DFT results

When a surface Hf atom (bonded to 3 O and 3 F, and to Cl of the adsorbate; 2.1 Å below the adsorbate-free surface's top heavy atom) beside intact adsorbed TiCl4 on fluorinated monoclinic HfO2(-111), with 18.3 F per nm² (coverage 0.76 per nm²) is calculated with HSE06 ΔSCF on r2SCAN+rVV10 geometries (remark: its lab check passed, but had no case like this; the surface is metastable, as it has a lower form; partly dissociated, with a bond stretched by over 18%; a bond of the surface opens; less sure for a transition metal in a compound), the core-level Hf 4f7/2 binding-energy shift (relative to the substrate's own line) is 0.83 eV.